Relaxed structures from a DFT study of vanadium on Hf's site beside a vacancy of S in free-standing monolayer 1T-HfS2

They can include metastable forms and reference structures, such as a clean host or a free molecule. Learned potentials proposed many of the starting structures, and made any amorphous part.

A slab (Hf35S71V, charge -1, net moment 4 μB), relaxed in HSE06:
107
Lattice="21.8967 0 0 -10.9484 18.9631 0 0 0 19" pbc="T T F"
S 3.826 4.293 7.941
S 18.07 4.293 7.941
S 10.948 16.673 8.02
S 5.475 1.045 8.149
S 16.42 1.045 8.149
S 0 4.157 8.068
S 7.337 4.224 8.147
S 14.559 4.224 8.148
S -1.845 7.387 8.095
S 1.845 7.387 8.094
S 5.505 7.391 8.134
S 16.391 7.391 8.135
S 0 10.543 8.128
S 9.115 13.657 8.149
S 12.782 13.657 8.149
S -7.303 16.859 8.136
S 7.302 16.859 8.136
S 9.127 1.05 8.174
S 12.769 1.05 8.174
S 1.714 1.051 8.182
S 20.182 1.051 8.181
S 10.948 4.219 8.156
S 9.133 7.376 8.17
S 12.763 7.376 8.17
S -3.66 10.543 8.153
S 3.659 10.543 8.152
S 7.305 10.525 8.158
S 10.948 10.519 8.168
S 14.591 10.525 8.159
S -5.477 13.699 8.169
S -1.827 13.696 8.171
S 1.826 13.696 8.171
S 5.476 13.699 8.168
S -3.656 16.842 8.165
S 0 16.844 8.176
S 3.655 16.842 8.165
Hf 2.091 3.273 9.192
Hf 19.805 3.273 9.191
V 10.948 18.659 9.41
Hf 0 6.301 9.485
Hf 5.569 3.136 9.565
Hf 16.326 3.136 9.565
Hf 9.15 3.158 9.6
Hf 12.745 3.158 9.6
Hf 7.317 6.328 9.608
Hf 10.948 6.328 9.619
Hf 14.578 6.328 9.608
Hf 3.696 6.395 9.558
Hf 18.2 6.395 9.559
Hf -1.822 9.479 9.552
Hf 1.821 9.479 9.551
Hf 5.497 9.507 9.587
Hf 9.13 9.482 9.608
Hf 12.765 9.482 9.608
Hf 16.399 9.508 9.587
Hf -3.661 12.645 9.597
Hf 0 12.641 9.599
Hf 3.66 12.645 9.597
Hf 10.948 12.648 9.581
Hf 7.322 12.663 9.599
Hf 14.573 12.663 9.599
Hf -5.512 15.813 9.611
Hf -1.834 15.801 9.614
Hf 1.833 15.801 9.614
Hf 5.512 15.813 9.611
Hf 9.173 15.845 9.562
Hf 12.723 15.845 9.562
Hf -3.685 18.941 9.579
Hf 0 18.95 9.599
Hf 3.684 18.941 9.579
Hf -7.427 18.959 9.567
Hf 7.427 18.959 9.568
S -1.827 5.151 10.847
S 1.827 5.151 10.847
S 3.575 2.195 10.893
S 18.322 2.195 10.893
S 7.292 2.101 11.037
S 10.948 2.094 11.045
S 14.604 2.101 11.038
S 5.463 5.258 10.989
S 9.121 5.255 11.047
S 12.775 5.255 11.048
S 16.433 5.258 10.989
S -3.637 8.409 11.02
S 0 8.367 10.963
S 3.636 8.409 11.02
S 7.294 8.424 11.037
S 14.602 8.424 11.037
S -5.47 11.576 11.033
S -1.824 11.561 11.015
S 1.823 11.561 11.015
S 5.469 11.576 11.033
S 9.128 11.585 11.037
S 12.768 11.585 11.037
S -7.312 14.742 11.021
S -3.661 14.747 11.035
S 0 14.738 11.042
S 3.66 14.747 11.035
S 7.312 14.742 11.021
S 10.948 14.74 11.021
S -9.168 17.892 10.986
S -5.514 17.934 11.01
S -1.837 17.91 11.031
S 1.836 17.91 11.031
S 5.514 17.934 11.01
S 9.167 17.892 10.986
S 10.948 8.422 11.059
